At the r2SCAN+SOC level, PtNiFeV (space group I4̄m2) shows a magnetic anisotropy constant of -4.36 MJ/m³, a magnetic anisotropy energy of -0.70 meV per magnetic atom and a spin magnetisation of 0.34 T.
At the DFT (r2SCAN) level, Ti2SiSb3 (space group P-4m2) shows a nearest neighbours (Si–Sb) of 2.69 Å, a nearest neighbours (Ti–Sb) of 2.81 Å and a nearest neighbours (Ti–Si) of 2.81 Å.
According to DFT (r2SCAN), Sn₂Cu₂Mg₂Sr (space group R3̄m) has a resistivity times mean free path along worst axis of 37.5 ×10⁻¹⁶ Ω m².
According to DFT (r2SCAN), UBa₂Li₂S₅ (space group C2/m) has a net moment of 0.00 μB per atom.
According to DFT (r2SCAN), Cu₆PtRh (space group P4/mmm) has a bulk modulus of 189 GPa.
At the DFT (r2SCAN) level, In₃Ru (space group P4₂/mnm) shows a field gradient Vzz (Ru) of 2.13 ×10²¹ V/m², a field gradient's asymmetry (Ru) of 0.03, a quadrupole coupling size (Ru) of 23.7 MHz and a highest NQR line (Ru) of 7.10 MHz.
According to r2SCAN+U, Pr2NiO4 (space group Cmce) has a mean Bader charge (Pr) of 2.16 e, a mean Bader charge (Ni) of 1.26 e and a mean Bader charge (O) of -1.40 e.
At the r2SCAN+rVV10 level, C₁₂H₁₁CuIN₃S₂ (space group P1̄) shows a field gradient Vzz (Cu) of -4.36 ×10²¹ V/m², a field gradient's asymmetry (Cu) of 0.66, a quadrupole coupling size (Cu) of 23.2 MHz, a highest NQR line (Cu) of 12.4 MHz, a field gradient Vzz (I) of 30.4 ×10²¹ V/m² and a field gradient's asymmetry (I) of 0.37.
At the DFT (r2SCAN) level, Ga₂EuO₄ (space group Ama2) shows a nearest neighbours (Ga–O) of 1.83 Å and a nearest neighbours (Eu–O) of 2.44 Å.
According to r2SCAN+rVV10, PdNiTe₄ (space group P2/m) has a field gradient Vzz (Ni) of -0.92 ×10²¹ V/m², a field gradient's asymmetry (Ni) of 0.85, a quadrupole coupling size (Ni) of 3.59 MHz, a highest NQR line (Ni) of 2.00 MHz, a field gradient Vzz (Pd) of 1.95 ×10²¹ V/m² and a field gradient's asymmetry (Pd) of 0.28.
At the DFT (r2SCAN) level, SnGaY (space group P3m1) shows a permittivity at 633 nm (ε1) of 5.4 and a permittivity at 633 nm (ε2) of 21.
According to DFT (r2SCAN), Au₂PdMg₆ (space group P3̄m1) has a shear modulus of 25.1 GPa, a Young's modulus of 66.9 GPa, a Poisson ratio of 0.33, a density of 6.55 g/cm³, a hydrostatic bulk modulus of 66.8 GPa and a universal anisotropy index of 3.0.
At the DFT (r2SCAN) level, LaPd4Zn6 (space group P-6m2) shows an electrons per atom (filled shells, Zn 3d) of 10 and a band centre from the Fermi level (filled shells, Zn 3d) of -7.30 eV.
At the r2SCAN+rVV10 level, HgIn2Te2 (space group P21/m) shows a colour CIELAB (L*) of 76, a colour CIELAB (a*) of -4, a colour CIELAB (b*) of -3 and a colour CIELAB (C*) of 5.
According to r2SCAN+rVV10, NaCa2SbCl8 (space group P2/m) has a distance to the next valence band of 0.80 eV.
According to DFT (r2SCAN), AuW₄Ta₅ (space group P4/mmm) has a permittivity at 633 nm (ε1) of -3.0 and a permittivity at 633 nm (ε2) of 22.
At the DFT (r2SCAN) level, tetragonal Mn₂B (space group I4/mcm) shows a mean Bader charge (Mn) of 0.42 e and a mean Bader charge (B) of -0.84 e.
At the DFT (r2SCAN) level, ZnIr₂Sc₃ (space group Cmmm) shows a states at the Fermi level of 0.52 per eV per atom.
At the DFT (r2SCAN) level, Ga₂ZnMn₃ (space group P4/mmm) shows a states at the Fermi level of 0.47 per eV per atom.
At the DFT (r2SCAN) level, Ag2In2GeS6 (space group Cc) shows a distance to the next valence band of 0.06 eV.
According to r2SCAN+rVV10, K₂AtBr₅ (space group P1̄) has an energy above hull of 79 meV/atom, a density of 3.83 g/cm³ and a formation energy with spin-orbit coupling of -1.033 eV/atom.
According to r2SCAN+U+rVV10, HfCu₂KBr₈ (space group P1̄) has an energy of formation of -1.16 eV per atom.
At the DFT (r2SCAN) level, Ca₁₂Sr₁₇ (space group I4̄3m) shows a nearest neighbours (Ca–Ca) of 3.75 Å, a nearest neighbours (Sr–Ca) of 3.98 Å and a nearest neighbours (Sr–Sr) of 4.07 Å.
According to DFT (r2SCAN), AgMgLa₃ (space group Cmcm) has a net moment of 0.10 μB per atom.
At the DFT (r2SCAN) level, MoV₅Sb₂ (space group P4̄m2) shows an energy of formation of -0.25 eV per atom.
According to DFT (r2SCAN), Cu₂DyGdO₂Se₂ (space group P4mm) has a volume of 16.5 Å³ per atom.
According to r2SCAN shifted to the HSE06 gap, RhPbNaF₆ (space group P4₂nm) has an onset of direct absorption at 1 per μm of 4.09 eV, a computed onset above band gap of 0.07 eV, an onset of direct absorption at 10 per μm of 4.22 eV, a direct absorption at 589 nm of 0.00 per μm and an efficiency of an ideal solar cell 0.5 μm thick by direct absorption of 0.0 %.
At the DFT (r2SCAN) level, NiNaRbP₂ (space group Cmcm) shows a mean Bader basin volume (Rb) of 26.2 Å³, a mean Bader basin volume (Na) of 10.1 Å³, a mean Bader basin volume (Ni) of 15.3 Å³ and a mean Bader basin volume (P) of 29.6 Å³.
At the DFT (r2SCAN) level, GaIn₄Ba₅ (space group P4/mmm) shows an energy of formation of -0.49 eV per atom.
At the DFT (r2SCAN) level, AgCa₅O₆ (space group C2/m) shows a bulk modulus of 114 GPa.
According to DFT (r2SCAN), Y₃NS₃ (space group Pnma) has a bulk over shear modulus of 1.96, a longitudinal sound speed of 5.39 km/s, a transverse sound speed of 2.97 km/s, a mean sound speed of 3.31 km/s, a Debye temperature of 357 K and a minimum lattice thermal conductivity of 0.83 W/(m K).
At the r2SCAN+rVV10 level, C₃₀H₂₄N₄O₂ (space group P1) shows an energy above hull of 189 meV/atom, a cohesive energy of 5.26 eV/atom and a density of 1.38 g/cm³.